- Al2 As1 Ga2 N2 P1 [P1], 2 + 2 superlattice: MACE-MPA-0 (machine-learned potential) V/N 16.0 Å³/atom
- B1 Si2 Ta6 [P-62m]: PET-OMAD-S (machine-learned potential) second-order elastic constant C44 121.3 GPa, highest zone-center phonon frequency of the computed cell 635.7 cm-1, Poisson's ratio (Voigt–Reuss–Hill average) 0.276, longitudinal sound speed in the polycrystalline material 4.978 km s⁻¹, polycrystalline shear wave velocity 2.767 km s⁻¹, elastic Debye temperature θ_D 370.9 K
- TaTiNb2Re4 intermetallic [P2/m], 1 + 1 superlattice: DFT (r2SCAN) calculated energy gap 0.00 eV
- Cd2 Hg1 Se2 Te2 Zn1 [Pm], 1 + 1 superlattice: hybrid DFT (HSE06) calculated energy gap 0.79 eV